DFT (r2SCAN) run on amorphous oxide of In and Ga in the atomic ratio 1:5, In atom (bonded to 6 O; to 5 O without the defect; 3.66 Å from the defect) at an O vacancy (charge +2; the missing O was bonded to 3 Ga; nearest metals Ga at 1.8 Å, Ga at 1.9 Å, Ga at 3.3 Å, Ga at 3.5 Å and Ga at 3.6 Å) (remark: such values missed their lab check, which had only other elements; a learned potential made the glass; includes a lasting rearrangement of the glass) finished: quadrupole coupling C_Q of ¹¹⁵In = 160 MHz, field-gradient asymmetry η = 0.64
HSE06 on r²SCAN geometries run on amorphous In-Ga-Zn oxide (In:Ga:Zn = 2:1:2), In atom (bonded to 6 O; 3.04 Å from the defect) at interstitial H (charge -1; as a hydroxyl; nearest metals Zn at 2.4 Å, In at 2.5 Å, Zn at 2.7 Å, In at 2.9 Å and In at 3.0 Å) (remark: such values missed their lab check, which had only other elements; a learned potential made the glass; it may ionize in a larger cell; metals trap two of the electrons, and in HSE06 such forms are almost never as stable as charge +1) finished: quadrupole coupling C_Q of ¹¹⁵In = -197 MHz
HSE06 on r²SCAN geometries run on amorphous oxide of In and Zn in the atomic ratio 5:1, In atom (bonded to 6 O at 2.09 to 2.61 Å), defect-free, quenched sample 3 (remark: such values missed their lab check, which had only other elements; a learned potential made the glass) finished: quadrupole coupling C_Q of ¹¹⁵In = -267 MHz
LAK on r²SCAN geometries run on non-crystalline InGaZnO4 formed by cooling at 3 kelvin per picosecond, In atom (neighbours O at 2.14, 2.18, 2.19, 2.41 and 2.43 Å; H at 1.78 Å; nearest metal Ga at 3.20 Å; 1.78 Å from the defect) at an O vacancy holding one H (charge -1; as H on metal; the missing O was bonded to 1 In, 1 Ga and 1 Zn; nearest metals Zn at 1.7 Å, In at 2.0 Å, Ga at 2.6 Å, Ga at 3.4 Å and Ga at 3.6 Å) (remark: such values missed their lab check, which had only other elements; a learned potential made the glass; metals trap two of the electrons, and in HSE06 such forms are almost never as stable as charge +1) finished: quadrupole coupling C_Q of ¹¹⁵In = -353 MHz, field-gradient asymmetry η = 0.16
DFT (r2SCAN) run on amorphous multicomponent oxide with In, Ga and Zn cations in a mole ratio of 2:3:1, In atom (bonded to 5 O; 3.20 Å from the defect) at interstitial H (charge -1; as a hydroxyl; nearest metals Ga at 2.5 Å, In at 2.6 Å, In at 2.7 Å, In at 3.0 Å and In at 3.2 Å) (remark: such values missed their lab check, which had only other elements; a learned potential made the glass; it may ionize in a larger cell; metals trap two of the electrons, and in HSE06 such forms are almost never as stable as charge +1; the sign means little, as η is near 1) finished: quadrupole coupling C_Q of ¹¹⁵In = -119 MHz, field-gradient asymmetry η = 0.96
HSE06 on r²SCAN geometries run on amorphous multicomponent oxide with In, Ga and Zn cations in a mole ratio of 3:2:1, In atom (bonded to 6 O; 3.12 Å from the defect) at an O vacancy holding one H (charge +1; as H on metal; the missing O was bonded to 2 In, 1 Ga and 1 Zn; nearest metals Ga at 1.9 Å, Zn at 2.1 Å, In at 2.3 Å, In at 2.7 Å and In at 3.2 Å) (remark: such values missed their lab check, which had only other elements; a learned potential made the glass; the sign means little, as η is near 1) finished: quadrupole coupling C_Q of ¹¹⁵In = 289 MHz
DFT (r2SCAN) run on amorphous multicomponent oxide with In, Ga and Zn cations in a mole ratio of 3:1:1, In atom (bonded to 6 O at 2.11 to 2.41 Å), defect-free, quenched sample 7 (remark: such values missed their lab check, which had only other elements; a learned potential made the glass) finished: quadrupole coupling C_Q of ¹¹⁵In = -199 MHz, field-gradient asymmetry η = 0.56
HSE06 on r²SCAN geometries run on amorphous oxide of In and Ga in the atomic ratio 2:1, In atom (with a share of the trapped electrons; neighbours O at 2.15, 2.22, 2.23 and 2.55 Å; nearest metal In at 3.05 Å; 1.82 Å from the defect) at an O vacancy with one H 4.3 Å away (charge -1; as H on metal; the missing O was bonded to 2 In and 1 Ga; the metals nearest to the vacant site are In at 1.8 Å, In at 2.0 Å, In at 2.2 Å, In at 2.3 Å and In at 3.8 Å) (remark: such values missed their lab check, which had only other elements; a learned potential made the glass; it may ionize in a larger cell; metals trap two of the electrons, and in HSE06 such forms are almost never as stable as charge +1) finished: quadrupole coupling C_Q of ¹¹⁵In = 335 MHz, field-gradient asymmetry η = 0.66
DFT (r2SCAN) run on amorphous oxide of In and Zn in the atomic ratio 2:1, In atom (bonded to 6 O; 2.81 Å from the defect) at an O vacancy with one H 3.8 Å away (charge -1; as H on metal; the missing O was bonded to 3 In and 1 Zn; the metals nearest to the vacant site are Zn at 1.8 Å, In at 1.8 Å, In at 2.2 Å, Zn at 2.9 Å and In at 3.2 Å) (remark: such values missed their lab check, which had only other elements; a learned potential made the glass; it may ionize in a larger cell; metals trap two of the electrons, and in HSE06 such forms are almost never as stable as charge +1; the sign means little, as η is near 1) finished: quadrupole coupling C_Q of ¹¹⁵In = 255 MHz, field-gradient asymmetry η = 0.95
DFT (r2SCAN) run on amorphous multicomponent oxide with In, Ga and Zn cations in a mole ratio of 10:1:1, In atom (bonded to 6 O; 2.73 Å from the defect) at two interstitial H from a split H2 (charge 0; as one H on metal and a hydroxyl; the metals nearest to either H are In at 1.9 Å, In at 2.0 Å, In at 2.5 Å, In at 2.6 Å and In at 2.7 Å) (remark: such values missed their lab check, which had only other elements; a learned potential made the glass) finished: quadrupole coupling C_Q of ¹¹⁵In = 234 MHz, field-gradient asymmetry η = 0.73
LAK on r²SCAN geometries run on amorphous oxide of In and Ga in the atomic ratio 1:1, In atom (bonded to 5 O; 3.73 Å from the defect) at an O vacancy (charge +2; the missing O was bonded to 1 In and 2 Ga; nearest metals In at 2.4 Å, Ga at 2.9 Å, In at 3.3 Å, Ga at 3.4 Å and Ga at 3.5 Å) (remark: such values missed their lab check, which had only other elements; a learned potential made the glass; includes a lasting rearrangement of the glass; the sign means little, as η is near 1) finished: quadrupole coupling C_Q of ¹¹⁵In = -106 MHz
HSE06 on r²SCAN geometries run on amorphous multicomponent oxide with In, Ga and Zn cations in a mole ratio of 2:1:3, In atom (bonded to 5 O at 2.06 to 2.24 Å), defect-free, quenched sample 4 (remark: such values missed their lab check, which had only other elements; a learned potential made the glass) finished: quadrupole coupling C_Q of ¹¹⁵In = -291 MHz
HSE06 on r²SCAN geometries run on amorphous In-Ga-Zn oxide (In:Ga:Zn = 5:1:6), In atom (bonded to 5 O; 3.82 Å from the defect) at an O vacancy with one H 2.5 Å away (charge -1; as H on metal; the missing O was bonded to 2 In and 2 Zn; the metals nearest to the vacant site are In at 1.6 Å, In at 1.9 Å, In at 2.5 Å, Zn at 2.5 Å and Zn at 2.8 Å) (remark: such values missed their lab check, which had only other elements; a learned potential made the glass; it may ionize in a larger cell; metals trap two of the electrons, and in HSE06 such forms are almost never as stable as charge +1; includes a lasting rearrangement of the glass) finished: quadrupole coupling C_Q of ¹¹⁵In = 246 MHz
HSE06 on r²SCAN geometries run on amorphous multicomponent oxide with In, Ga and Zn cations in a mole ratio of 4:1:1, In atom (bonded to 5 O; to 6 O without the defect; 2.31 Å from the defect) at an O vacancy (charge 0; the missing O was bonded to 3 In and 2 Zn; nearest metals In at 1.5 Å, In at 2.3 Å, In at 2.4 Å, Zn at 2.4 Å and Zn at 2.5 Å) (remark: such values missed their lab check, which had only other elements; a learned potential made the glass; the sign means little, as η is near 1) finished: quadrupole coupling C_Q of ¹¹⁵In = -163 MHz
HSE06 on r²SCAN geometries run on amorphous oxide of In and Zn in the atomic ratio 1:1, In atom (bonded to 6 O at 2.03 to 2.64 Å), defect-free, quenched sample 6 (remark: such values missed their lab check, which had only other elements; a learned potential made the glass) finished: quadrupole coupling C_Q of ¹¹⁵In = -406 MHz
LAK on r²SCAN geometries run on amorphous oxide of In and Ga in the atomic ratio 1:2, In atom (bonded to 5 O and 1 H; to 6 O without the defect; 2.11 Å from the defect) at interstitial H (charge -1; as H on metal; nearest metals Ga at 1.7 Å, In at 2.1 Å, Ga at 2.5 Å, Ga at 3.1 Å and Ga at 3.4 Å) (remark: such values missed their lab check, which had only other elements; a learned potential made the glass; usually not the lowest form at this charge) finished: quadrupole coupling C_Q of ¹¹⁵In = -285 MHz